Ba3Nb2VO9 (P-3m1) by r²SCAN+U → rms displacement of O along c at 298 K 0.079 Å, rms displacement of O perpendicular to c at 298 K 0.079 Å
Ag2InBS4 (I-4) by DFT (r2SCAN) → rms displacement of S along c at 298 K 0.123 Å, rms displacement of S perpendicular to c at 298 K 0.107 Å
orthorhombic Zr4ON3 (Cmmm, no. 65) by DFT (r2SCAN) → N rms displacement from equilibrium along a, ⟨u_a²⟩^(1/2), at 298 K 0.069 Å, rms displacement of N along the b axis at 298 K 0.067 Å, rms displacement of N along c at 298 K 0.065 Å
rhombohedral CsBe2(BO3)F2 (R32, no. 155) by DFT (r2SCAN) → rms displacement of Cs along c at 298 K 0.182 Å, rms displacement of Cs perpendicular to c at 298 K 0.136 Å, rms displacement of Be along c at 298 K 0.124 Å, rms displacement of Be perpendicular to c at 298 K 0.078 Å, rms displacement of B along c at 298 K 0.124 Å, rms displacement of B perpendicular to c at 298 K 0.064 Å
Mg2CoNb2O8 (C2/c) by r²SCAN+U → Nb rms displacement from equilibrium along a, ⟨u_a²⟩^(1/2), at 298 K 0.064 Å, rms displacement of Nb along the b axis at 298 K 0.064 Å, rms displacement of Nb along c at 298 K 0.060 Å, O rms displacement from equilibrium along a, ⟨u_a²⟩^(1/2), at 298 K 0.080 Å, rms displacement of O along the b axis at 298 K 0.078 Å, rms displacement of O along c at 298 K 0.075 Å
tetragonal CaPdF4 (I4/mcm, no. 140) by DFT (r2SCAN) → rms displacement of Ca along c at 298 K 0.089 Å, rms displacement of Ca perpendicular to c at 298 K 0.085 Å, rms displacement of Pd along c at 298 K 0.072 Å, rms displacement of Pd perpendicular to c at 298 K 0.081 Å, rms displacement of F along c at 298 K 0.101 Å, rms displacement of F perpendicular to c at 298 K 0.104 Å
orthorhombic PdGeS (Pca21, no. 29) by DFT (r2SCAN) → S rms displacement from equilibrium along a, ⟨u_a²⟩^(1/2), at 298 K 0.070 Å, rms displacement of S along the b axis at 298 K 0.072 Å, rms displacement of S along c at 298 K 0.071 Å
tetragonal Sr2Cu2CoO2Se2 (I4/mmm, no. 139) by DFT (r2SCAN) → rms displacement of O along c at 298 K 0.128 Å, rms displacement of O perpendicular to c at 298 K 0.078 Å, rms displacement of Se along c at 298 K 0.108 Å, rms displacement of Se perpendicular to c at 298 K 0.099 Å
Cu4NiSi2S7 (P1) by DFT (r2SCAN) → Cu rms displacement from equilibrium along a, ⟨u_a²⟩^(1/2), at 298 K 0.115 Å, rms displacement of Cu along the b axis at 298 K 0.116 Å, rms displacement of Cu along c at 298 K 0.115 Å, Ni rms displacement from equilibrium along a, ⟨u_a²⟩^(1/2), at 298 K 0.093 Å, rms displacement of Ni along the b axis at 298 K 0.101 Å, rms displacement of Ni along c at 298 K 0.093 Å
braunite Mn7SiO12 by r²SCAN+U → rms displacement of Mn along c at 298 K 0.063 Å, rms displacement of Mn perpendicular to c at 298 K 0.073 Å, rms displacement of Si along c at 298 K 0.059 Å, rms displacement of Si perpendicular to c at 298 K 0.059 Å, rms displacement of O along c at 298 K 0.077 Å, rms displacement of O perpendicular to c at 298 K 0.078 Å
trigonal Ti6O (P-31c, no. 163) by DFT (r2SCAN) → rms displacement of Ti along c at 298 K 0.068 Å, rms displacement of Ti perpendicular to c at 298 K 0.074 Å, rms displacement of O along c at 298 K 0.065 Å, rms displacement of O perpendicular to c at 298 K 0.072 Å
rhombohedral TlHoTe2 (R-3m, no. 166) by r²SCAN+rVV10 → rms displacement of Tl along c at 298 K 0.145 Å, rms displacement of Tl perpendicular to c at 298 K 0.153 Å, rms displacement of Ho along c at 298 K 0.111 Å, rms displacement of Ho perpendicular to c at 298 K 0.094 Å, rms displacement of Te along c at 298 K 0.105 Å, rms displacement of Te perpendicular to c at 298 K 0.099 Å
monoclinic Hg2OI (C2/c, no. 15) by r²SCAN+rVV10 → I rms displacement from equilibrium along a, ⟨u_a²⟩^(1/2), at 298 K 0.144 Å, rms displacement of I along the b axis at 298 K 0.168 Å, rms displacement of I along c at 298 K 0.176 Å
trigonal Ba3Ga3NbSi2O14 (P321, no. 150) by DFT (r2SCAN) → rms displacement of Si along c at 298 K 0.071 Å, rms displacement of Si perpendicular to c at 298 K 0.072 Å, rms displacement of O along c at 298 K 0.092 Å, rms displacement of O perpendicular to c at 298 K 0.100 Å
orthorhombic K2LiCdCl5 (Cmc21, no. 36) by r²SCAN+rVV10 → Cd rms displacement from equilibrium along a, ⟨u_a²⟩^(1/2), at 298 K 0.124 Å, rms displacement of Cd along the b axis at 298 K 0.141 Å, rms displacement of Cd along c at 298 K 0.157 Å, Cl rms displacement from equilibrium along a, ⟨u_a²⟩^(1/2), at 298 K 0.143 Å, rms displacement of Cl along the b axis at 298 K 0.148 Å, rms displacement of Cl along c at 298 K 0.161 Å
tetragonal CuMg14AlO16 (P4/mmm, no. 123) by DFT (r2SCAN) → rms displacement of O along c at 298 K 0.066 Å, rms displacement of O perpendicular to c at 298 K 0.065 Å
Sr2SiO4 (Fddd) by DFT (r2SCAN) → O rms displacement from equilibrium along a, ⟨u_a²⟩^(1/2), at 298 K 0.105 Å, rms displacement of O along the b axis at 298 K 0.112 Å, rms displacement of O along c at 298 K 0.100 Å
monoclinic KScH2As2O8 (C2/c, no. 15) by DFT (r2SCAN) → H rms displacement from equilibrium along a, ⟨u_a²⟩^(1/2), at 298 K 0.193 Å, rms displacement of H along the b axis at 298 K 0.191 Å, rms displacement of H along c at 298 K 0.134 Å, As rms displacement from equilibrium along a, ⟨u_a²⟩^(1/2), at 298 K 0.102 Å, rms displacement of As along the b axis at 298 K 0.091 Å, rms displacement of As along c at 298 K 0.082 Å
delta-FeAl3Si2 (Pbcn, no. 60) by DFT (r2SCAN) → Fe rms displacement from equilibrium along a, ⟨u_a²⟩^(1/2), at 298 K 0.056 Å, rms displacement of Fe along the b axis at 298 K 0.056 Å, rms displacement of Fe along c at 298 K 0.056 Å, Al rms displacement from equilibrium along a, ⟨u_a²⟩^(1/2), at 298 K 0.083 Å, rms displacement of Al along the b axis at 298 K 0.085 Å, rms displacement of Al along c at 298 K 0.075 Å
Na3NbO4 (C2/m) by DFT (r2SCAN) → O rms displacement from equilibrium along a, ⟨u_a²⟩^(1/2), at 298 K 0.084 Å, rms displacement of O along the b axis at 298 K 0.082 Å, rms displacement of O along c at 298 K 0.084 Å
SrTiF6·2H2O (P21/c) by DFT (r2SCAN) → O rms displacement from equilibrium along a, ⟨u_a²⟩^(1/2), at 298 K 0.139 Å, rms displacement of O along the b axis at 298 K 0.150 Å, rms displacement of O along c at 298 K 0.157 Å, H rms displacement from equilibrium along a, ⟨u_a²⟩^(1/2), at 298 K 0.218 Å, rms displacement of H along the b axis at 298 K 0.221 Å, rms displacement of H along c at 298 K 0.225 Å
orthorhombic Ba2CuF6 (Cmce, no. 64) by DFT (r2SCAN) → F rms displacement from equilibrium along a, ⟨u_a²⟩^(1/2), at 298 K 0.128 Å, rms displacement of F along the b axis at 298 K 0.128 Å, rms displacement of F along c at 298 K 0.144 Å
orthorhombic SrTm2O4 (Pnma, no. 62) by DFT (r2SCAN) → O rms displacement from equilibrium along a, ⟨u_a²⟩^(1/2), at 298 K 0.081 Å, rms displacement of O along the b axis at 298 K 0.071 Å, rms displacement of O along c at 298 K 0.077 Å
BiAsO3 (P21/c) by r²SCAN+rVV10 → Bi rms displacement from equilibrium along a, ⟨u_a²⟩^(1/2), at 298 K 0.097 Å, rms displacement of Bi along the b axis at 298 K 0.104 Å, rms displacement of Bi along c at 298 K 0.092 Å, As rms displacement from equilibrium along a, ⟨u_a²⟩^(1/2), at 298 K 0.089 Å, rms displacement of As along the b axis at 298 K 0.094 Å, rms displacement of As along c at 298 K 0.082 Å
orthorhombic CdVO3 (Pnma, no. 62) by r²SCAN+U → O rms displacement from equilibrium along a, ⟨u_a²⟩^(1/2), at 298 K 0.099 Å, rms displacement of O along the b axis at 298 K 0.093 Å, rms displacement of O along c at 298 K 0.104 Å
Na2Cu(OH)4 (Pna21) by DFT (r2SCAN) → Na rms displacement from equilibrium along a, ⟨u_a²⟩^(1/2), at 298 K 0.120 Å, rms displacement of Na along the b axis at 298 K 0.124 Å, rms displacement of Na along c at 298 K 0.117 Å, Cu rms displacement from equilibrium along a, ⟨u_a²⟩^(1/2), at 298 K 0.100 Å, rms displacement of Cu along the b axis at 298 K 0.102 Å, rms displacement of Cu along c at 298 K 0.090 Å
trigonal CaSnWO6 (P-31c, no. 163) by DFT (r2SCAN) → rms displacement of Ca along c at 298 K 0.082 Å, rms displacement of Ca perpendicular to c at 298 K 0.096 Å, rms displacement of Sn along c at 298 K 0.094 Å, rms displacement of Sn perpendicular to c at 298 K 0.069 Å, rms displacement of W along c at 298 K 0.095 Å, rms displacement of W perpendicular to c at 298 K 0.067 Å
tetragonal MnAlSi (I4mm, no. 107) by DFT (r2SCAN) → rms displacement of Mn along c at 298 K 0.055 Å, rms displacement of Mn perpendicular to c at 298 K 0.047 Å, rms displacement of Al along c at 298 K 0.057 Å, rms displacement of Al perpendicular to c at 298 K 0.066 Å, rms displacement of Si along c at 298 K 0.062 Å, rms displacement of Si perpendicular to c at 298 K 0.062 Å
YAl3O6 (C2/c) by DFT (r2SCAN) → Y rms displacement from equilibrium along a, ⟨u_a²⟩^(1/2), at 298 K 0.066 Å, rms displacement of Y along the b axis at 298 K 0.058 Å, rms displacement of Y along c at 298 K 0.060 Å, Al rms displacement from equilibrium along a, ⟨u_a²⟩^(1/2), at 298 K 0.059 Å, rms displacement of Al along the b axis at 298 K 0.061 Å, rms displacement of Al along c at 298 K 0.061 Å
orthorhombic NaMnVO4 (Pnma, no. 62) by r²SCAN+U → Na rms displacement from equilibrium along a, ⟨u_a²⟩^(1/2), at 298 K 0.153 Å, rms displacement of Na along the b axis at 298 K 0.123 Å, rms displacement of Na along c at 298 K 0.116 Å, Mn rms displacement from equilibrium along a, ⟨u_a²⟩^(1/2), at 298 K 0.108 Å, rms displacement of Mn along the b axis at 298 K 0.121 Å, rms displacement of Mn along c at 298 K 0.106 Å
TaW3 (P2/m) by DFT (r2SCAN) → Ta rms displacement from equilibrium along a, ⟨u_a²⟩^(1/2), at 298 K 0.046 Å, rms displacement of Ta along the b axis at 298 K 0.047 Å, rms displacement of Ta along c at 298 K 0.047 Å, W rms displacement from equilibrium along a, ⟨u_a²⟩^(1/2), at 298 K 0.048 Å, rms displacement of W along the b axis at 298 K 0.047 Å, rms displacement of W along c at 298 K 0.047 Å
rhombohedral MgV(CO3)2 (R-3, no. 148) by r²SCAN+U → rms displacement of Mg along c at 298 K 0.078 Å, rms displacement of Mg perpendicular to c at 298 K 0.072 Å, rms displacement of V along c at 298 K 0.071 Å, rms displacement of V perpendicular to c at 298 K 0.062 Å, rms displacement of C along c at 298 K 0.073 Å, rms displacement of C perpendicular to c at 298 K 0.065 Å